Calculated properties

We ran GGA-PBE on orthorhombic AgAuO (Cmme) and found that its volume is 18.6 Å³/atom.

When wurtzite carborundum ([0001] axis strained uniaxially by -0.5%) is calculated with HSE06@PBE, the calculated band gap is 3.23 eV. In experiments on unstrained SiC (2H, P63mc), the band gap is 3.2 eV.